Crystal  Space group  System  Theory  Remark  ΔE_sub [eV]
Ti3Rh2In3  P-62m  Nb_Ti, on 1 of 9 sublattice sites  r2SCAN+D3(BJ)  -  0.9
MnIn2GeO6  R3  Sb substituting for Mn, 1 in 4  MS-B86bl  doubtful: it includes the strain energy of another functional's geometry  3.2
orthorhombic Cu2GeSe3  -  Sb_Se (next to 3 Cu and 1 Ge), on 1 of 15 sublattice sites  DFT-HSE06  -  1.8
Ag2SiTe3  Cm  Hg substituting for Ag, 1 in 12  PET-OMAD-S (machine-learned potential)  -  0.1
rhombohedral BiAlO3  R3c  Ta substituting for Bi, 1 in 8  PET-OMat-S (machine-learned potential)  -  -0.4
Ca3Cu2  P4/mbm  Zn_Cu, on 1 of 12 sublattice sites  DFT (LDA)  doubtful: it includes the strain energy of another functional's geometry  -0.2
Bi2O2Te  I4/mmm  Ga_Bi, on 1 of 10 sublattice sites  DFT-PBEsol  -  0.1
La8Rh5Co  I-4  Ag_Rh (site 1 of 2), on 1 of 10 sublattice sites  r2SCAN+SOC  doubtful: it includes the strain energy of another functional's geometry  1.0
cubic Pt3Al  -  Mo_Al, on 1 of 8 sublattice sites  DFT-HSE06  doubtful: it includes the strain energy of another functional's geometry  1.9
W5Si3  C2/c  Hf_W (15-fold site), on 1 of 20 sublattice sites  r2SCAN+SOC  doubtful: it includes the strain energy of another functional's geometry  -1.3
Hf3ZrSSe7  P3m1  Te substituting for Se (site 7 of 7), 1 in 21  PET-OMat-S+D3(BJ) (machine-learned potential)  -  0.8
V3W5  Im-3m  Zr_W (next to 8 W), on 1 of 20 sublattice sites  r2SCAN+SOC  -  1.7
MoSeTe  Imm2  S substituting for Se (site 2 of 2), 1 in 8  DFT-r2SCAN  doubtful: it includes the strain energy of another functional's geometry  -0.4
W3MoCrN5  P3m1  Sn_Mo, on 1 of 4 sublattice sites  DFT-r2SCAN  -  3.4
Sr2Ir3CuGe4  C222  Al_Ge (site 1 of 3), on 1 of 12 sublattice sites  vdW-DF-cx  doubtful: it includes the strain energy of another functional's geometry  -0.5
MgCd5HgTe7  P1  I_Te (site 5 of 7), on 1 of 14 sublattice sites  MS-PBEl  doubtful: it includes the strain energy of another functional's geometry  0.8
Ag3SiF7  Cm  Pb substituting for Ag (3-fold site), 1 in 9  DFT-r2SCAN  doubtful: it includes the strain energy of another functional's geometry  -1.3
AgC2N2H4S  P-1  P_N (2-fold site), on 1 of 12 sublattice sites  DFT-r2SCAN  doubtful: the cell isn't fully relaxed  1.5
CoNiCuAl2  P3m1  Pt substituting for Cu, 1 in 6  DFT-r2SCAN  -  -1.1
Hf5Si3  P63/mcm  Ge substituting for Si, 1 in 18  DFT-PBEsol  -  0.1
CaPd3Au2  P6/mmm  La_Ca, on 1 of 6 sublattice sites  r2SCAN+SOC  doubtful: it includes the strain energy of another functional's geometry  -1.2
Ba2OsInO6  Fm-3m  La substituting for Ba, 1 in 8  r2SCAN+rVV10  not the ground state  -0.7
Cs4Cu2SbBi  Amm2  Zn_Cu, on 1 of 8 sublattice sites  PET-OMat-S (machine-learned potential)  -  0.0
HfSnTe4  Cmc21  Se_Te (site 4 of 4), on 1 of 24 sublattice sites  HSE06+D3(BJ)  -  -0.3
In5AlP3As3  P1  Sb_P (site 3 of 3), on 1 of 6 sublattice sites  PET-MAD-S 1.6 (machine-learned potential)  -  0.8
Ca3Zn4  C2/m  In substituting for Zn (8-fold site), 1 in 20  DFT-PBEsol  -  -0.4
InS  Pnnm  Rh_S, on 1 of 16 sublattice sites  mBEEF  doubtful: it includes the strain energy of another functional's geometry  3.3
Sr2CoO2Br2  I4/mmm  P_O, on 1 of 10 sublattice sites  BEEF-vdW  doubtful: it includes the strain energy of another functional's geometry  4.7
Na3VO3S  R3c  Cl_S, on 1 of 4 sublattice sites  DFT-PBEsol  -  0.4
BaCa3Al8  Cm  Zn substituting for Al (site 2 of 4), 1 in 24  SG4  doubtful: it includes the strain energy of another functional's geometry  0.2
α-NiMoO4  C2/m  Be substituting for Ni (site 1 of 2), 1 in 4  OFR2  doubtful: it includes the strain energy of another functional's geometry  -2.7
Hf3Zr2S9Se  P3m1  Cl_S (site 7 of 9), on 1 of 27 sublattice sites  r2SCAN+D3(BJ)  -  0.1